Computed values

Task: estimate the PET-OMat-S (machine-learned potential) result for a (10-10) slab of La2BiS (R-3m) (7.6 Å film).
Answer: surface energy γ 0.81 J/m2